Simulation summary

bare Ru(0001), reaction [C4H11O3Si]H* + Hf(NMe2)4 → [C4H11O3Si]Hf(NMe2)3* + HNMe2 (Hf(NMe2)4 = tetrakis(dimethylamido)hafnium) at a full inhibitor layer of butyltrihydroxysilane (bound by Si(nBu)(OH)3 → SiC4H11O3* + ½ H2; 5.1 per nm²), 1.57 nm² cell, gas at 10 Pa by transition-state theory on rev-vdW-DF2//r2SCAN+rVV10 (remark: not checked against measurements; an unconfirmed saddle; with estimated vibrations) → Arrhenius activation energy for reaction from the adsorbed state (250 °C) 1.60 eV, common logarithm of the forward reaction rate coefficient (per second, from the adsorbed state) at 250 °C -6.8, log10 γ (γ = reaction probability per collision) at 250 °C -21.4
amorphous HfO2 with 6.7 OH per nm², carrying the product of O-H* + MoCp2H2 → O-MoH(C5H5)2* + H2, reaction MoH(C5H5)2* + H2 → MoH2(C5H5)* + CpH, 1.19 nm² cell, gas at 10 Pa by transition-state theory on r2SCAN+rVV10 (remark: not checked against measurements; a lower path may exist; one patch of a glass that a learned potential made; the reference surface relaxed to a lower form; with estimated vibrations) → log₁₀ of the Arrhenius prefactor for the surface reaction starting from the adsorbed state, in s⁻¹, at 250 °C 12.5, common logarithm of the forward reaction rate coefficient (per second, from the adsorbed state) at 250 °C -4.3
TiN(111), with a full layer of O in the places of the next N, and H on one O in three, carrying the product of O-H* + Ru(acac)2(CO)2 → O-Ru(acac)(CO)2* + Hacac, H2 adsorbed, 1.62 nm² slab cell, gas phase at 10 Pa by transition-state theory on optB88-vdW//r2SCAN+rVV10 (remark: not checked against measurements; the precursor's own reaction is doubtful) → log10 of the fractional coverage of physisorbed or chemisorbed intact molecules in equilibrium with the gas at 250 °C, not counting reactions -7.7
bare tungsten(110), reaction [C11H26NSi]* + HfCp(NMe2)3 → NMe2* + [C11H26NSi]Hf(C5H5)(NMe2)2* (HfCp(NMe2)3 = (cyclopentadienyl)tris(dimethylamido)hafnium) at a full inhibitor layer of (dimethylamino)dimethyl(octyl)silane (bound by SiMe2(nOct)(NMe2) → SiC11H26N* + CH3*; 1.3 per nm²), 1.48 nm² slab cell, gas phase at 10 Pa by transition-state theory on rev-vdW-DF2//r2SCAN+rVV10 (remark: not checked against measurements; from a constrained structure, not a true saddle; the final products' energy is unknown; with estimated vibrations) → log10 of the net turnover frequency in s⁻¹ at 150 °C, neglecting competing reactions -50.7, log10 of the net turnover frequency in s⁻¹ at 250 °C, neglecting competing reactions -42.4, log10 of the net turnover frequency in s⁻¹ at 350 °C, neglecting competing reactions -36.7
bare copper(111), TiBr4 adsorbed on a full inhibitor layer of aniline (bound by aniline → C6H6N* + ½ H2; 5.4 per nm²), less one molecule per cell,, 1.48 nm² supercell by r2SCAN+rVV10 → closest approach of the molecule's Br to any inhibitor H atom 2.92 Å, h(Ti) of the precursor above the uppermost heavy atom of the unperturbed layer 3.5 Å, Q_Bader(adsorbate) -0.16 e
SiOCH, modeled as methylated amorphous SiO₂ with 2.8 Si-CH₃ and 1.4 OH per nm², tricarbonyl(trimethylenemethane)ruthenium adsorbed on a full inhibitor layer of 1,3-diisopropylimidazol-2-ylidene (bound by IiPr + H* → C9H17N2*; 0.7 per nm²), 1.45 nm² slab cell, gas phase at 10 Pa by transition-state theory on optB88-vdW//r2SCAN+rVV10 (remark: not checked against measurements; one patch of a glass that a learned potential made; the slab may have a lower form; with estimated vibrations) → log10 of the fractional coverage of physisorbed or chemisorbed intact molecules in equilibrium with the gas at 250 °C, not counting reactions -7.2
disordered RuO₂/Ru(0001) with 3.8 OH nm⁻², a stand-in for ruthenium's native oxide, tetrakis(dimethylamido)molybdenum adsorbed, 1.57 nm² slab cell, gas phase at 10 Pa by transition-state theory on r2SCAN+rVV10 (remark: not checked against measurements; includes a change of the surface's moments; includes a rearrangement of the surface; one patch of a glass that a learned potential made) → log10 of the fractional coverage of physisorbed or chemisorbed intact molecules in equilibrium with the gas at 250 °C, not counting reactions 0.0
β-Si3N4(0001) with 6.0 OH and 6.0 NH per nm², carrying the product of O-H* + Ru(EtCp)(NC4H4) → O-Ru(EtCp)* + pyrrole, reaction Ru(EtCp)* + H2 → RuH* + EtCpH, 1.50 nm² slab cell, gas phase at 10 Pa by transition-state theory on optB88-vdW//r2SCAN+rVV10 (remark: not checked against measurements; a spin crossing wasn't calculated; the saddle may be that of another motion; the slab has a lower form; with estimated vibrations) → common logarithm of the forward reaction rate coefficient (per second, from the adsorbed state) at 250 °C -26.4
amorphous MoO₃, OH coverage 4.1 nm⁻² (native MoOx model), reaction Ru(EtCp)2 → C14H17Ru* + H* (by C-H scission, and then H2O leaves to the gas; Ru(EtCp)2 = bis(ethylcyclopentadienyl)ruthenium) at a full inhibitor layer of butanethiol (bound by BuSH + OH* → C4H9S* + H2O; 4.1 per nm²), less one molecule per cell,, 1.46 nm² slab cell, gas phase at 10 Pa by transition-state theory on r2SCAN+rVV10 (remark: not checked against measurements; one patch of a glass that a learned potential made; the product can fall back, so it assumes a further step that takes 1 s; with estimated vibrations) → log10 of the net turnover frequency in s⁻¹ at 150 °C, neglecting competing reactions -14.7, log10 of the net turnover frequency in s⁻¹ at 250 °C, neglecting competing reactions -13.9, log10 of the net turnover frequency in s⁻¹ at 350 °C, neglecting competing reactions -13.8